{"compound": "fluorinated rutile SnO2(110), with 4.7 terminal F and 4.7 bridging F per nm²", "system": "recoil ejection of F from the surface, 4.687 eV primary knock-on atom F in the topmost position, 1 F–Sn bond to the slab, directed along the normal toward vacuum, 1.29 nm² cell, 0 K, one simulation", "method": "r2SCAN molecular dynamics", "sphere-integrated magnetic moment on the F after 8.31 fs [μ_B]": 0.00, "sphere-integrated magnetic moment on the F after 19.38 fs [μ_B]": 0.00, "sphere-integrated magnetic moment on the F after 35.59 fs [μ_B]": 0.52, "sphere-integrated magnetic moment on the F after 56.59 fs [μ_B]": 0.68}